When In4AlP4Sb (space group Cm) is calculated with MACE-MPA-0 (machine-learned potential), the c44 is 21.26 GPa, the VRH Poisson's ratio is 0.329, the estimated Vickers hardness (empirical correlation) is 3.738 GPa, the longitudinal acoustic velocity (polycrystalline average) is 4.636 km s⁻¹, the transverse sound velocity vt of the polycrystalline aggregate is 2.342 km s⁻¹ and the Debye temperature derived from elastic moduli is 260.8 K.

When La4Ag3Sn (space group I4/mmm) is calculated with PET-OMat-S (machine-learned potential), the c44 is 22.59 GPa, the VRH Poisson's ratio is 0.354, the longitudinal acoustic velocity (polycrystalline average) is 3.102 km s⁻¹, the transverse sound velocity vt of the polycrystalline aggregate is 1.475 km s⁻¹ and the Debye temperature derived from elastic moduli is 161.0 K.

In the lab, La2O3 (P-3m1) shows a Debye temperature of 433 K. When hexagonal La2O3 (space group P-3m1) is calculated with HISS, the c44 is 68.07 GPa, the VRH Poisson's ratio is 0.340, the longitudinal acoustic velocity (polycrystalline average) is 5.351 km s⁻¹, the transverse sound velocity vt of the polycrystalline aggregate is 2.634 km s⁻¹ and the Debye temperature derived from elastic moduli is 347.4 K.

We ran PET-OMat-S (machine-learned potential) on LaPtAuSi2 (space group P4/nmm) and found that its c44 is 65.27 GPa, its VRH Poisson's ratio is 0.306, its longitudinal acoustic velocity (polycrystalline average) is 4.399 km s⁻¹, its transverse sound velocity vt of the polycrystalline aggregate is 2.326 km s⁻¹ and its Debye temperature derived from elastic moduli is 289.5 K.

We ran PET-OMat-S (machine-learned potential) on KMgSbCl6 (space group P312, trigonal) and found that its c44 is 5.73 GPa, its VRH Poisson's ratio is 0.321, its longitudinal acoustic velocity (polycrystalline average) is 3.118 km s⁻¹, its transverse sound velocity vt of the polycrystalline aggregate is 1.601 km s⁻¹ and its Debye temperature derived from elastic moduli is 169.9 K.

We ran SevenNet-0 (machine-learned potential) on Ru4IrNi2 (space group P3m1, trigonal) and found that its c44 is 36.54 GPa and its VRH Poisson's ratio is 0.422.

When Cd5ZnS2Se4 (space group P31m, trigonal) is calculated with MACE-MPA-0 (machine-learned potential), the c44 is 13.24 GPa, the VRH Poisson's ratio is 0.347, the longitudinal acoustic velocity (polycrystalline average) is 3.626 km s⁻¹, the transverse sound velocity vt of the polycrystalline aggregate is 1.757 km s⁻¹ and the Debye temperature derived from elastic moduli is 194.1 K.

We ran PET-OMat-S+D3(BJ) (machine-learned potential) on ordered Mg0.25Hg0.25Zn0.5Se (space group I-42m, tetragonal) and found that its c44 is 26.93 GPa, its VRH Poisson's ratio is 0.340, its longitudinal acoustic velocity (polycrystalline average) is 3.805 km s⁻¹, its transverse sound velocity vt of the polycrystalline aggregate is 1.872 km s⁻¹ and its Debye temperature derived from elastic moduli is 214.0 K.

When ordered RbAu3Sn0.5Si0.5 (space group R3m, rhombohedral) is calculated with SevenNet-0 (machine-learned potential) (remark: doubtful: the cell is unstable against strain in DFT), the c44 is 4.05 GPa, the VRH Poisson's ratio is 0.409, the longitudinal acoustic velocity (polycrystalline average) is 2.409 km s⁻¹, the transverse sound velocity vt of the polycrystalline aggregate is 0.945 km s⁻¹ and the Debye temperature derived from elastic moduli is 106.9 K.

We ran PET-OMAD-S (machine-learned potential) on Ca2MgAu (space group P4/mmm, tetragonal) and found that its c44 is 26.79 GPa, its VRH Poisson's ratio is 0.287, its longitudinal acoustic velocity (polycrystalline average) is 3.497 km s⁻¹, its transverse sound velocity vt of the polycrystalline aggregate is 1.911 km s⁻¹ and its Debye temperature derived from elastic moduli is 213.8 K.

When CaScTiPt2 (space group I-4m2, tetragonal) is calculated with SevenNet-0 (machine-learned potential), the c44 is 3.39 GPa, the VRH Poisson's ratio is 0.443, the longitudinal acoustic velocity (polycrystalline average) is 3.611 km s⁻¹, the transverse sound velocity vt of the polycrystalline aggregate is 1.157 km s⁻¹ and the Debye temperature derived from elastic moduli is 140.7 K.

When Sr2PdNi3As4 (space group P-4m2) is calculated with MACE-MPA-0 (machine-learned potential), the c44 is 44.09 GPa and the VRH Poisson's ratio is 0.301.

When RuIr4 (space group R-3m) is calculated with PET-OMAD-S (machine-learned potential), the c44 is 238.2 GPa, the VRH Poisson's ratio is 0.221, the longitudinal acoustic velocity (polycrystalline average) is 5.864 km s⁻¹, the transverse sound velocity vt of the polycrystalline aggregate is 3.508 km s⁻¹ and the Debye temperature derived from elastic moduli is 480.7 K.

We ran MEAM (force field) on CoNi5 (space group P-6m2, hexagonal) and found that its c44 is 76.80 GPa, its VRH Poisson's ratio is 0.295, its longitudinal acoustic velocity (polycrystalline average) is 6.018 km s⁻¹, its transverse sound velocity vt of the polycrystalline aggregate is 3.245 km s⁻¹ and its Debye temperature derived from elastic moduli is 485.5 K.

When BaSn3O4 (space group P-62c, hexagonal) is calculated with MACE-MPA-0 (machine-learned potential), the c44 is 29.05 GPa and the VRH Poisson's ratio is 0.299.

When Nb2Ir2GaSb (space group I-42d, tetragonal) is calculated with MACE-MPA-0+D3(BJ) (machine-learned potential), the c44 is 67.12 GPa, the largest normal-mode wavenumber at the simulation cell's Brillouin-zone center is 217.1 1/cm, the VRH Poisson's ratio is 0.341, the longitudinal acoustic velocity (polycrystalline average) is 4.951 km s⁻¹, the transverse sound velocity vt of the polycrystalline aggregate is 2.435 km s⁻¹ and the Debye temperature derived from elastic moduli is 304.8 K.